Calculations on Bi-substituted Si3Ge (P-4m2, 1.04% of Si atoms replaced, dopant density 3.8×10²⁰ cm⁻³) (ordered alloy, periodic array of neutral dopants, site beside 2 Si and 2 Ge, at the undoped r2SCAN lattice, site symmetry mm2, no spin-orbit coupling) with TASK on r2SCAN geometries (remark: the same calculation in HSE06 missed its lab check; another form is close in energy, and other methods may prefer it) yield a calculated change in the band gap on doping (between the host-like band edges) of -0.023 eV. With HSE06-D3(BJ)//r2SCAN+rVV10, we obtain for the etch step (*Si)2CF2 + HF(g) → (*Si)CHF2 + *SiF (HF breaking the C-Si back bond; once the site has reacted with 1 F2; C in place of the reacting Si atom) on F-terminated Si(100)-(2×1) (one F per dimer atom) (1.18 nm² cell) (remark: not checked against measurements) a reaction energy (from the separated reactants to the product, at the best site found) of -1.19 eV. Calculations on a magnesium atom occupying a molybdenum lattice site in 2H-molybdenum ditelluride with r2SCAN+rVV10 with HSE06 band edges yield a lowest stable charge of -2 e. Calculations on ruthenium (Fm-3m, no. 225) (in compression along [111], other stresses relaxed) with r²SCAN yield a distance between the Ru-Ru neighbours that the load stretches most (at 0% compressive strain) of 2.676 Å, a distance between the Ru-Ru neighbours that the load stretches most (at 0.8% compressive strain) of 2.680 Å, a distance between the Ru-Ru neighbours that the load stretches most (at 2% compressive strain) of 2.687 Å and a distance between the Ru-Ru neighbours that the load stretches most (at 4% compressive strain) of 2.699 Å.